Computed values

formula, symmetry, case, functional, result
SiO2, C2, -1% [010] uniaxial strain, optB88-vdW, "strain-induced change in total energy 0.345 meV atom⁻¹; σ (uniaxial, tension positive) -0.626 GPa"
ordered Hf0.5Ti0.5WO4, Cmm2, -0.75% (001) biaxial strain, PET-OMAD-S (machine-learned potential), strain-induced change in total energy 1.170 meV atom⁻¹; direction-averaged in-plane stress σip (positive for tension) -2.237 GPa